{"formula": "Mg3MoN3 (001)", "sg": "Cmcm", "case": "Mg3MoN3-terminated, with Mg3MoN3 beneath", "xc": "r2SCAN meta-GGA", "energy of occupied surface states above the valence band maximum [eV]": 0.16, "mean of the two principal surface stresses (tension positive) [N/m]": 2.4}